When an O atom (bonded to 2 In and 2 Zn; 3.59 Å from the defect) at an O vacancy (charge +2; the missing O was bonded to 3 In and 1 Zn; nearest metals In at 2.2 Å, In at 2.3 Å, Zn at 2.7 Å, In at 2.7 Å and In at 3.4 Å) in a-InZnO (In:Zn = 5:1) is calculated with r2SCAN meta-GGA (remark: not checked against measurements; a learned potential made the glass; without the cell's charged background, about 0.2 eV higher per unit of positive charge; with the core hole its sign may differ), the initial-state O 1s binding-energy shift (relative to its element's mean in the defect-free film) is 0.53 eV and the initial-state O 1s binding-energy shift (relative to the same atom without the defect) is -0.07 eV. We ran r2SCAN meta-GGA on an O atom (bonded to 3 Ga; 3.29 Å from the defect) at an O vacancy with one H 3.9 Å away (charge -1; as H on metal; the missing O was bonded to 2 Ga and 2 Zn; the metals nearest to the vacant site are Ga at 1.4 Å, Ga at 1.7 Å, Ga at 2.1 Å, Ga at 3.0 Å and Ga at 3.6 Å) in a-GaZnO (Ga:Zn = 5:1) (remark: not checked against measurements; a learned potential made the glass; metals trap two of the electrons; without the cell's charged background, about 0.2 eV higher per unit of positive charge; with the core hole its sign may differ) and found that its initial-state O 1s binding-energy shift (relative to its element's mean in the defect-free film) is 0.50 eV and its initial-state O 1s binding-energy shift (relative to the same atom without the defect) is 0.33 eV. We ran r2SCAN meta-GGA on an O atom (bonded to 1 In and 3 Zn; 2.88 Å from the defect) at an O vacancy (charge +2; the missing O was bonded to 4 Zn; nearest metals Zn at 2.0 Å, Zn at 2.1 Å, Zn at 2.3 Å, Zn at 2.5 Å and Zn at 3.5 Å) in a-InZnO (In:Zn = 1:2) (remark: not checked against measurements; a learned potential made the glass; includes a lasting rearrangement of the glass; without the cell's charged background, about 0.2 eV higher per unit of positive charge; with the core hole its sign may differ) and found that its initial-state O 1s binding-energy shift (relative to its element's mean in the defect-free film) is -0.24 eV and its initial-state O 1s binding-energy shift (relative to the same atom without the defect) is 0.08 eV. We ran r2SCAN meta-GGA on an O atom (bonded to 2 In, 1 Ga and 1 Zn; 2.84 Å from the defect) at an O vacancy holding one H (charge -1; as H on metal; the missing O was bonded to 3 In; nearest metals In at 2.1 Å, In at 2.6 Å, In at 2.6 Å, Ga at 2.6 Å and Ga at 3.1 Å) in amorphous 2:1:3 indium-gallium-zinc oxide (remark: not checked against measurements; a learned potential made the glass; the structure isn't a minimum in HSE06; it may ionize in a larger cell; metals trap two of the electrons, and in HSE06 such forms are almost never as stable as charge +1; without the cell's charged background, about 0.2 eV higher per unit of positive charge; with the core hole its sign may differ) and found that its initial-state O 1s binding-energy shift (relative to its element's mean in the defect-free film) is -0.26 eV and its initial-state O 1s binding-energy shift (relative to the same atom without the defect) is -0.01 eV. We ran r2SCAN meta-GGA on an O atom (bonded to 2 In and 1 Ga; to 2 In and 2 Ga without the defect; 2.73 Å from the defect) at an O vacancy with one H 3.4 Å away (charge -1; as H on metal; the missing O was bonded to 3 In and 1 Ga; the metals nearest to the vacant site are In at 1.5 Å, In at 2.0 Å, Ga at 2.2 Å, In at 3.3 Å and Ga at 3.6 Å) in amorphous In-Ga oxide (In:Ga = 1:1) (remark: not checked against measurements; a learned potential made the glass; metals trap two of the electrons, and in HSE06 such forms are almost never as stable as charge +1; without the cell's charged background, about 0.2 eV higher per unit of positive charge; with the core hole its sign may differ) and found that its initial-state O 1s binding-energy shift (relative to its element's mean in the defect-free film) is 0.09 eV and its initial-state O 1s binding-energy shift (relative to the same atom without the defect) is -0.05 eV. When an O atom (bonded to 2 In and 1 Zn; 3.79 Å from the defect) at an O vacancy holding two H (charge 0; as two H on metals; the missing O was bonded to 2 In, 1 Ga and 1 Zn; nearest metals In at 2.0 Å, Ga at 2.3 Å, Zn at 2.6 Å, In at 2.6 Å and Zn at 3.5 Å) in InGaZnO4 (amorphous, low density, 4.75 g/cm³) is calculated with r2SCAN meta-GGA (remark: not checked against measurements; a learned potential made the glass; includes a lasting rearrangement of the glass; with the core hole its sign may differ), the initial-state O 1s binding-energy shift (relative to its element's mean in the defect-free film) is 0.25 eV and the initial-state O 1s binding-energy shift (relative to the same atom without the defect) is 0.39 eV. When an O atom (bonded to 3 Ga; 3.94 Å from the defect) at an O vacancy holding two H (charge +2; as one H on metal and a hydroxyl; the missing O was bonded to 1 In, 1 Ga and 1 Zn; nearest metals Ga at 2.1 Å, Zn at 2.2 Å, In at 2.7 Å, Ga at 2.8 Å and Zn at 3.1 Å) in amorphous 1:4:1 indium-gallium-zinc oxide is calculated with r2SCAN meta-GGA (remark: not checked against measurements; a learned potential made the glass; without the cell's charged background, about 0.2 eV higher per unit of positive charge; with the core hole its sign may differ), the initial-state O 1s binding-energy shift (relative to its element's mean in the defect-free film) is 0.43 eV and the initial-state O 1s binding-energy shift (relative to the same atom without the defect) is 0.17 eV. We ran r2SCAN meta-GGA on an O atom (bonded to 2 In and 1 Zn; 2.70 Å from the defect) at an O vacancy holding two H (charge 0; as two H on metals; the missing O was bonded to 2 In and 2 Zn; nearest metals Zn at 2.0 Å, In at 2.1 Å, Zn at 2.5 Å, In at 2.7 Å and In at 3.4 Å) in a-InZnO (In:Zn = 1:1) (remark: not checked against measurements; a learned potential made the glass; the structure isn't a minimum in HSE06; with the core hole its sign may differ) and found that its initial-state O 1s binding-energy shift (relative to its element's mean in the defect-free film) is -0.52 eV and its initial-state O 1s binding-energy shift (relative to the same atom without the defect) is -0.16 eV.